Calculated properties

PET-OMat-S+D3(BJ) (machine-learned potential) run on TiSiC2 [P3m1] (remark: without LO-TO splitting) finished: highest optical phonon frequency at Γ = 845 1/cm
SevenNet-l3i5 (machine-learned potential) run on 1T-Li2MnO2 (remark: without LO-TO splitting) finished: highest optical phonon frequency at Γ = 539 1/cm
GGA-PBEsol run on B2NAs [P-4m2] (remark: without LO-TO splitting) finished: highest optical phonon frequency at Γ = 836 1/cm
rigid-ion Morse (force field) run on Mg2GeSiO6 [R3] (remark: without LO-TO splitting) finished: highest optical phonon frequency at Γ = 892 1/cm